DFT results

| crystal | symmetry | case | theory | remark | result |
|---|---|---|---|---|---|
| N_O point defect close to the interface of amorphous Al2O3 on amorphous InGaZn4O7 | - | distance to interface 1 = 0.0 Å, in a-Al2O3, nearest neighbors 2 × Al, 2 × Zn | r2SCAN | one site in one model; one charge is only metastable; the glass itself may hold the carrier; a lower electronic state wasn't relaxed; includes a wider rearrangement of the stack; the same calculation in HSE06 missed its lab check | transition level above valence band of amorphous InGaZn4O7 (+3/+2) -0.23 eV |
| amorphous In-Ga-Zn oxide (In:Ga:Zn = 3:1:1) | - | In atom (bonded to 6 O; 3.94 Å from the defect) at interstitial H (charge -1; as H on metal; nearest metals Zn at 1.6 Å, In at 2.3 Å, In at 2.6 Å, Zn at 3.7 Å and Ga at 3.7 Å) | HSE06 on r2SCAN geometries | such values missed their lab check, which had only other elements; a learned potential made the glass; usually not the lowest form at this charge; includes a lasting rearrangement of the glass | quadrupole coupling C_Q of ¹¹⁵In -119 MHz |
| polar orthorhombic HfO2 | Pca2_1, #29 | Mg atom occupying a Hf lattice site (Mg_Hf), overall spin moment 0 μB when the defect charge is 0, 1 μB when it is -1 | HSE06 | one charge is never the lowest (negative U); the carrier changes its orbital on the way; one vibration describes it poorly; from an extrapolated curve; such barriers missed their lab check, and real ones can be far lower | classical capture barrier from the configuration-coordinate curves (electron capture at charge 0) 0.00 eV; Marcus capture barrier (electron capture at charge 0) 0.04 eV; Marcus capture barrier (hole capture at charge -1) 0.26 eV |
| zinc-blende InP | F-43m | Be on In's site next to O on P's site, in its lowest form at each charge | r2SCAN | - | lowest principal value of the elastic dipole (positive if it expands the crystal) (charge +2, Fermi level at the valence band top) 3.9 eV; middle principal value of the elastic dipole (positive if it expands the crystal) (charge +2, Fermi level at the valence band top) 5.8 eV; highest principal value of the elastic dipole (positive if it expands the crystal) (charge +2, Fermi level at the valence band top) 10.1 eV |
| first transition state in the aqueous cleavage of the Si-O bond of Si(CF3)(OH)2-OSiH3 (a cluster model of a low-k film or a silane's monolayer) by F⁻ | - | 3 further explicit waters, etchant at 1 mol/L, associative path; at this point: Si-F forms | B3LYP-D4/C-PCM | - | Si-O distance (bond to the leaving group) 1.631 Å; magnitude of the imaginary frequency 120 cm-1; Si-F distance (forming bond) 2.412 Å; angle between the forming bond and the bond to the leaving group 78 degrees |
| an O vacancy near the interface of amorphous La2O3 on amorphous SiO2 | - | 1.6 Å into the amorphous SiO2 from interface 1, at a site bonded to 2 Si, Fermi level at the VBM of amorphous La2O3, against O2 molecules | HSE06 | one site in one model; a nearby site is lower; a lower state of another sort isn't counted; not checked against measurements | formation energy (charge +1) 4.81 eV |
| the reaction Rh(acac)3* + O* → Rh(CH3C(O)CHC(CH2)O)(acac)2* + OH* on Rh(211) precovered with 5.6 O per nm² | - | 1.78 nm² cell, acac: acetylacetonate | optB88-vdW//rev-vdW-DF2 | the same calculation in rev-vdW-DF2 missed its lab check on clean surfaces' barriers; the layer rearranges into a higher form than its reference, and a lower one may exist | activation barrier from the separately adsorbed reactants 1.21 eV |
| ordered Hf0.5Zr0.5O2 | Pc, #7 | La–W defect pair (La_Hf–W_Hf), polar orthorhombic phase, Hf and Zr in alternate (001) planes, charge -1, spin 1, about C1 symmetry, nucleus: Zr with 7 O at 2.03 to 2.26 Å, 3.45 Å from the atom with the most spin | DD-PBE0 on HSE06 geometries | - | net spin on the atom (in its Voronoi cell) 0.005 electrons |
| CH3N(CH3)CH2C(CH3)O on Ni-terminated δ-Ni2Si(100) (b < a < c setting) with 15.3 Si nm⁻² preadsorbed | - | simulation cell of 1.05 nm² in the surface plane | optB88-vdW//rev-vdW-DF2 | the same calculation in rev-vdW-DF2 missed its lab check on clean surfaces; the surface itself rearranges | adsorption energy (negative if bound) -2.50 eV; change in adsorption energy from the clean surface (positive if weaker) -0.45 eV |
| GaF3(01-12) at its fivefold site | - | reaction Ga* + 3 F* + 3 C2H6(g) → Ga vacancy + Ga(C2H5)3(g) + 3 HF(g) at a top Ga atom (originally bonded to 5 F), 2.01 nm² cell | r2SCAN+rVV10 | this method missed its lab check on which materials etch | overall reaction energy per atom removed 7.96 eV |
| 0.25 ML O(fcc)/Pt(111)-(2×2) | - | O atom (in C9H9O3Ru; bonded to C; O-C 1.17 Å; one of 2 alike) of the adsorbed product of the step Ru(dmbd)(CO)3 → C9H9O3Ru* + H* (Ru(dmbd)(CO)3 dissociates at a C-H bond of one of the diene's methyls; dmbd = 2,3-dimethylbutadiene), adsorbate coverage of 0.94 per nm² | RPBE ΔSCF on r2SCAN+rVV10 geometries | its lab check passed, but had no case like this; the program warned about the relaxation's electronic state; the product may have lower forms | core-level O 1s binding energy (from the Fermi level, calibrated to one measured line) 530.98 eV |
| reaction CoCp2* → Co(Cp)* + (Cp)* on Co/Si-terminated CoSi(100) precovered with 14.1 Si per nm² | - | simulation cell of 1.56 nm² in the surface plane | RPBE//rev-vdW-DF2 | DFT didn't follow the whole path | activation barrier from the adsorbed reactant 1.82 eV; energy of the transition state relative to the gas-phase reactant 1.42 eV |
| amorphous ternary oxide containing indium and gallium in a mole ratio of 1 to 5 | - | O atom (bonded to 1 In and 3 Ga; to 3 Ga without the defect; 2.55 Å from the defect) at an O vacancy holding two H (charge 0; as two H on metals; the missing O was bonded to 1 In and 2 Ga; nearest metals Ga at 2.0 Å, In at 2.0 Å, Ga at 2.4 Å, Ga at 3.0 Å and Ga at 3.2 Å) | HSE06 on r2SCAN geometries | such values missed their lab check; a learned potential made the glass | quadrupole coupling C_Q of ¹⁷O 2.06 MHz |
| 4H-SiC | P6_3mc, #186 | Al–Cl defect pair (Al_Si–Cl_C), 4H polytype, charge +1, spin 1/2, on the hexagonal site of C and the hexagonal site of Si, about Cs symmetry, nucleus: C with 4 Si at 1.86 to 1.90 Å, 4.37 Å from the atom with the most spin, mean of 2 alike | r2SCAN on HSE06 geometries | in a test radical the isotropic part was over 25% off the all-electron value | isotropic ¹³C hyperfine coupling a 23.3 MHz; axial ¹³C hyperfine coupling b (A∥ = a + 2b) 1.09 MHz |
| amorphous ternary oxide containing indium and gallium in a mole ratio of 3 to 1 | - | In atom (bonded to 5 O at 2.12 to 2.20 Å), quenched, defect-free, sample ID 5 | HSE06 on r2SCAN geometries | such values missed their lab check, which had only other elements; a learned potential made the glass | quadrupole coupling C_Q of ¹¹⁵In 263 MHz |
| amorphous ternary oxide containing indium and gallium in a mole ratio of 1 to 2 | - | H atom (neighbours Ga at 1.59 Å (which has 3 O), Ga at 2.03 Å (4 O); nearest O at 2.39 and 2.66 Å) at an O vacancy holding one H (charge +1; as H on metal; the missing O was bonded to 3 Ga; nearest metals Ga at 1.9 Å, Ga at 1.9 Å, Ga at 2.6 Å, In at 3.2 Å and Ga at 3.3 Å) | HSE06 on r2SCAN geometries | such values missed their lab check, which had only other elements; a learned potential made the glass | quadrupole coupling C_Q of ²H 0.083 MHz; field-gradient asymmetry η 0.12 |
| Ge | - | Si-vacancy complex (Si_Ge–V_Ge), total spin moment of 0 μB in the 0 charge state and 1 μB in the -1 charge state, with a metastable structure in the -1 charge state | HSE06 | the spin is unsure; the pair isn't bound at some charges; depends on the cell's size | transition level above valence band (0/-1) 0.22 eV; transition level below conduction band (0/-1) 0.57 eV |
| hydrogen-covered GaN(000-1) | - | reaction CH3(g) + H* → CH4(g) (abstraction by a radical) at a surface N atom, H coverage of 3/4 monolayer, surface supercell of 1.05 nm² | r2SCAN+rVV10 | - | zero-point correction to the activation barrier (from the adsorbed state) -0.09 eV; zero-point correction to the transition-state energy (relative to the separated reactants) -0.04 eV; zero-point correction to the adsorption energy before reaction 0.05 eV; zero-point correction to the reaction energy (from the separated reactants to the separated products) 0.08 eV |
| amorphous ternary oxide containing indium and gallium in a mole ratio of 2 to 1 | - | O atom (neighbours Ga at 1.91 Å (which has 6 O), Ga at 1.98 Å (5 O), In at 2.05 Å (5 O), In at 2.55 Å (6 O); 2.38 Å from the defect) at an O vacancy holding one H (charge -1; as H on metal; the missing O was bonded to 2 In and 1 Ga; nearest metals Ga at 1.9 Å, In at 2.1 Å, In at 2.3 Å, In at 3.2 Å and Ga at 3.3 Å) | LAK on r2SCAN geometries | such values missed their lab check; a learned potential made the glass; metals trap two of the electrons, and in HSE06 such forms are almost never as stable as charge +1 | quadrupole coupling C_Q of ¹⁷O 4.08 MHz; field-gradient asymmetry η 0.37 |
| CH3Br at Al-terminated ZrAl3(110) (D0₂₃ phase) | - | - | rev-vdW-DF2 | this method missed its lab check | adsorption energy (negative if bound) -0.43 eV; formation energy (against CH4(g), HBr(g) and H2(g)) 0.33 eV |
| amorphous ternary oxide containing gallium and zinc in a mole ratio of 1 to 2 | - | metal with a share of the trapped electrons at an O vacancy holding one H (charge -1; with two electrons trapped on metals) | LAK ΔSCF on r2SCAN geometries | not checked against measurements; a learned potential made the glass; without the cell's charged background, about 0.2 eV higher per unit of positive charge; some sites may ionize in a larger cell; some sites include a lasting rearrangement of the glass; most sites are probably less stable than at charge +1 | core-level Zn 2p binding-energy shift (relative to its element's mean in the defect-free film, mean over the 3 sites where it's bonded to 2 O) 0.15 eV; core-level Zn 2p binding-energy shift (relative to its element's mean in the defect-free film, mean over the 21 sites where it's bonded to 3 O) -0.17 eV |
| amorphous In-Ga-Zn oxide (In:Ga:Zn = 2:1:2) | - | Zn atom (bonded to 5 O at 2.01 to 2.40 Å), defect-free, quenched sample 5 | HSE06 on r2SCAN geometries | such values missed their lab check; a learned potential made the glass | quadrupole coupling C_Q of ⁶⁷Zn 17.1 MHz |
| reaction Mo(N(CH3)2)4* → Mo(N(CH3)2)3* + N(CH3)2* on Si-terminated tetragonal MoSi2(112) precovered with 1.2 N(CH3)2 per nm² | - | simulation cell of 1.65 nm² in the surface plane | harmonic transition-state theory on rev-vdW-DF2 | this method missed its lab check on clean surfaces' barriers; the saddle has no imaginary mode on a rigid slab; the barrier may be too low, as DFT didn't follow the whole path | log10 of the forward rate constant in s⁻¹ (200 °C) 12.7; log10 of the forward rate constant in s⁻¹ (300 °C) 12.7; log10 of the forward rate constant in s⁻¹ (400 °C) 12.7; log10 of the backward rate constant in s⁻¹ (300 °C, per site at unit coverages) -9.7; log10 of the reaction probability per collision from the gas (300 °C, if the layer doesn't block it) 0.0 |
| the aqueous oxidation of the Si-Si bond of SiH2(SiH3)-SiH3 (a cluster model of silicon) by H2O2 | - | 6 further explicit waters, etchant at 1 mol/L, multistep oxidation | ωB97M-V/SMD//B3LYP-D4 | this method missed its lab check | gas-phase electronic part of the Gibbs energy barrier at 25 °C 75.8 kJ/mol; continuum solvation part of the Gibbs energy barrier at 25 °C -6.5 kJ/mol; zero-point part of the Gibbs energy barrier at 25 °C 0.3 kJ/mol; thermal enthalpy part of the Gibbs energy barrier at 25 °C -1.5 kJ/mol; entropic (-TΔS) part of the Gibbs energy barrier at 25 °C 55.2 kJ/mol |